First-principles data

HfZrTa2Ge2 in I4mm
functional: optB86b-vdW
E_f: -0.63 eV per atom

Ga2Te5 in Cmc21
functional: PET-MAD-S 1.6+D3(BJ) (machine-learned potential)
E_f: -0.29 eV per atom

Al2ScPd2 in C2/m
functional: DFT-HSE06
E_f: -0.95 eV per atom

AuBiOSe in P4/nmm
functional: HSE06+D3(BJ)
E_f: -0.55 eV per atom

NaLa2NbO6 in R3
functional: DFT-HSE06
E_f: -3.08 eV per atom

CaAlNO in Pmc21
functional: r2SCAN+D3(BJ)-ATM
E_f: -2.26 eV per atom

VHfCN in P4/nmm
functional: vdW-DF-C09
remark: doubtful: it includes the strain energy of another functional's geometry
E_f: -1.35 eV per atom

Sc3NiGa3Ge2 in P-62m
functional: LAK
remark: doubtful: the cell isn't fully relaxed
E_f: -0.64 eV per atom

In3GaP4 in R-3m
functional: DFT-r2SCAN
E_f: -0.07 eV per atom

LuInOS in Cmme
functional: DFT-PBEsol
E_f: -1.82 eV per atom

SrNi in P63/mmc
functional: SevenNet-0 (machine-learned potential)
E_f: 0.01 eV per atom

PbRuF6 in R-3
functional: DFT-r2SCAN
E_f: -2.20 eV per atom

Ba3Ga4O9 in R-3m
functional: DFT-r2SCAN
E_f: -2.35 eV per atom

MgSc3Ru2 in P4/mmm
functional: DFT-HSE06
remark: doubtful: it includes the strain energy of another functional's geometry
E_f: -0.61 eV per atom

Hg3Zn2Se5 in R3m
functional: PET-MAD-S 1.6 (machine-learned potential)
E_f: -0.47 eV per atom

Ba4Ga4AlSi3 in I-42m
functional: DFT-PBEsol
E_f: -0.36 eV per atom

CsKLi4LaAcAs4 in Cm
functional: DFT-r2SCAN
E_f: -1.07 eV per atom

Ba2N2H in C2/c
functional: DFT-r2SCAN
E_f: -0.68 eV per atom

Li3TaSe3S in Cm
functional: DFT-HSE06
E_f: -1.17 eV per atom

MoPtS2Se2 in P-6m2
functional: BEEF-vdW
remark: doubtful: it relaxed to a cell whose proportions differ from the given one's by over 8%
E_f: -0.20 eV per atom

Y4Zr4PbSb3 in I4mm
functional: PET-MAD-S 1.6 (machine-learned potential)
E_f: -0.87 eV per atom

ScIrCo4 in F-43m
functional: SevenNet-l3i5 (machine-learned potential)
E_f: -0.23 eV per atom

MgCdS2 in I41/amd
functional: MACE-MPA-0 (machine-learned potential)
E_f: -0.95 eV per atom

Ba2CdBiAs in Cmc21
functional: MACE-MPA-0 (machine-learned potential)
E_f: -0.85 eV per atom

Hf2NiSn3 in R-3m
functional: DFT-r2SCAN
E_f: -0.06 eV per atom

NiPdP in P-62m
functional: optB86b-vdW
remark: doubtful: it includes the strain energy of another functional's geometry
E_f: -0.30 eV per atom

YGe3 in Pm-3m
functional: PET-OMAD-S (machine-learned potential)
E_f: -0.48 eV per atom

BaSnTeO6 in P-6c2
functional: r2SCAN+D3(BJ)-ATM
E_f: -1.99 eV per atom

ScGaAl in P4/nmm
functional: DFT-PBEsol
E_f: -0.52 eV per atom

Sc2TiN3 in Immm
functional: DFT-HSE06
E_f: -2.00 eV per atom

Be2Mg2STe3 in Pmm2
functional: MS-PBEl
E_f: -0.73 eV per atom

PdCu4Bi in F-43m
functional: DFT-HSE06
E_f: -0.06 eV per atom